Simulation summary

Formula	Space group	System	Functional	Result
silver nickel fluoride Ag3Ni2F7	C2/m, #12	start: HSE06	spin-polarised G0W0 from HSE06 (with PBE+U's spin-orbit coupling added)	Eg (HSE06+G0W0+SOC) 4.24 eV; splitting between majority- and minority-spin CBMs (HSE06-based G0W0, SOC included) 0.05 eV; energy of the lowest unoccupied d state above the CBM (G0W0 on HSE06, with SOC) 2.47 eV
silver manganese fluoride AgMnF3	R-3c, #167	start: HSE06	spin-polarised G0W0 from HSE06 (with PBE+U's spin-orbit coupling added)	Eg (HSE06+G0W0+SOC) 4.78 eV; splitting between majority- and minority-spin CBMs (HSE06-based G0W0, SOC included) 0.00 eV
manganese oxide MnO	I-4m2, #119	start: HSE06	spin-polarised G0W0 from HSE06 (with PBE+U's spin-orbit coupling added)	Eg (HSE06+G0W0+SOC) 2.36 eV; splitting between majority- and minority-spin CBMs (HSE06-based G0W0, SOC included) 0.00 eV; energy of the lowest unoccupied d state above the CBM (G0W0 on HSE06, with SOC) 2.98 eV
nickel vanadium fluoride NiVF4	Cmmm, #65	start: HSE06	spin-polarised G0W0 from HSE06 (with PBE+U's spin-orbit coupling added)	Eg (HSE06+G0W0+SOC) 5.05 eV; splitting between majority- and minority-spin CBMs (HSE06-based G0W0, SOC included) 0.07 eV; energy of the lowest unoccupied d state above the CBM (G0W0 on HSE06, with SOC) 0.20 eV
rutile MnF2	P42/mnm	start: HSE06	spin-polarised G0W0 from HSE06 (with PBE+U's spin-orbit coupling added)	Eg (HSE06+G0W0+SOC) 7.22 eV; splitting between majority- and minority-spin CBMs (HSE06-based G0W0, SOC included) 0.00 eV; energy of the lowest unoccupied d state above the CBM (G0W0 on HSE06, with SOC) 2.71 eV
ilmenite-type NiMnO3	R-3	start: HSE06	spin-polarised G0W0 from HSE06 (with PBE+U's spin-orbit coupling added)	Eg (HSE06+G0W0+SOC) 3.49 eV; splitting between majority- and minority-spin CBMs (HSE06-based G0W0, SOC included) 0.22 eV; energy of the lowest unoccupied d state above the CBM (G0W0 on HSE06, with SOC) 0.00 eV
lanthanum cobalt manganese oxide La2CoMnO6	R-3, #148	start: HSE06	spin-polarised G0W0 from HSE06 (with PBEsol+U's spin-orbit coupling added)	Eg (HSE06+G0W0+SOC) 2.62 eV; splitting between majority- and minority-spin CBMs (HSE06-based G0W0, SOC included) 0.42 eV; energy of the lowest unoccupied d state above the CBM (G0W0 on HSE06, with SOC) 0.00 eV
silver cobalt fluoride AgCoF3	R-3c, #167	start: HSE06	spin-polarised G0W0 from HSE06 (with PBE+U's spin-orbit coupling added)	Eg (HSE06+G0W0+SOC) 4.51 eV; splitting between majority- and minority-spin CBMs (HSE06-based G0W0, SOC included) 0.00 eV; energy of the lowest unoccupied d state above the CBM (G0W0 on HSE06, with SOC) 3.05 eV
perovskite KCoF3	Pm-3m, #221	start: HSE06	spin-polarised G0W0 from HSE06 (with PBEsol+U's spin-orbit coupling added)	Eg (HSE06+G0W0+SOC) 7.61 eV; splitting between majority- and minority-spin CBMs (HSE06-based G0W0, SOC included) 0.00 eV; energy of the lowest unoccupied d state above the CBM (G0W0 on HSE06, with SOC) 0.42 eV
iron oxide FeO	Immm, #71	start: HSE06	spin-polarised G0W0 from HSE06 (with PBE+U's spin-orbit coupling added)	Eg (HSE06+G0W0+SOC) 2.07 eV; splitting between majority- and minority-spin CBMs (HSE06-based G0W0, SOC included) 0.00 eV; energy of the lowest unoccupied d state above the CBM (G0W0 on HSE06, with SOC) 1.10 eV
iron chromium oxide Fe2CrO4	Imma, #74	start: HSE06	spin-polarised G0W0 from HSE06 (with PBEsol+U's spin-orbit coupling added)	Eg (HSE06+G0W0+SOC) 1.90 eV; splitting between majority- and minority-spin CBMs (HSE06-based G0W0, SOC included) 1.77 eV; energy of the lowest unoccupied d state above the CBM (G0W0 on HSE06, with SOC) 0.00 eV
MnB2O4	I-4, #82	start: HSE06	spin-polarised G0W0 from HSE06 (with PBEsol+U's spin-orbit coupling added)	Eg (HSE06+G0W0+SOC) 7.62 eV; splitting between majority- and minority-spin CBMs (HSE06-based G0W0, SOC included) 0.00 eV; energy of the lowest unoccupied d state above the CBM (G0W0 on HSE06, with SOC) 0.63 eV